Computed values

Au7In3 in #165, Pd substitutional on Au (Pd_Au) (next to 7 Au and 3 In), 1 of 42 replaced by DFT-PBEsol -> density of electronic states g(E) within roughly 0.4 eV on either side of the Fermi level 0.242 states/eV per atom
Nb4CoIr3Pb4 in P-43m by SevenNet-0 (machine-learned potential) -> Hill shear modulus 18.21 GPa, Young's modulus (Voigt–Reuss–Hill average) 52.36 GPa, maximum phonon frequency at Γ (simulation cell) 182.6 1/cm, ΔE_mix vs. F-43m NbIrPb and F-43m NbCoPb 8.647 meV/atom, Poisson's ratio ν_H in the Hill approximation 0.438, v_L (polycrystal) 3.655 km s⁻¹
SrTa3O6 in R3m by MS1 -> density of electronic states g(E) within roughly 0.4 eV on either side of the Fermi level 0.400 states/eV per atom
Ti3SiC in #63, Zr substitutional on Ti (Zr_Ti) (14-fold site), 1 of 18 replaced by DFT (LDA) (remark: doubtful: it includes the strain energy of another functional's geometry) -> substitutional energy 0.32 eV
ordered In0.75Ga0.25Se0.5S0.5 in #8 by DFT (LDA) (remark: doubtful: it includes the strain energy of another functional's geometry) -> ΔE_f -0.51 eV per atom
Pt3Al in P4/mbm, Zn substituting for Al, 25% Zn by AM05 -> density of electronic states g(E) within roughly 0.4 eV on either side of the Fermi level 0.625 states/eV per atom
Au5Ag2 in C2/c, (100) surface, 12.8 Å film by DFT-PBEsol -> work function φ 4.98 eV
Pd2NiAu3Sn6 in #12 by SOGGA -> density of electronic states g(E) within roughly 0.4 eV on either side of the Fermi level 0.405 states/eV per atom